When an O vacancy with added N near the interface of Al2O3 on GaN(0001) (1.1 Å into the amorphous Al2O3 from interface 2, the N face, (000-1), of GaN against Al2O3) is calculated with DFT-HSE06 (remark: one site in one model; the defect moves or rebonds away from this site; not checked against measurements), the passivation reaction energy (negative if exothermic) exchanging atoms with N2 molecules (Fermi level at mid-gap of GaN) is -1.06 eV and the passivation reaction energy (negative if exothermic) from NH3, releasing 3/2 H2 (Fermi level at mid-gap of GaN) is 0.05 eV.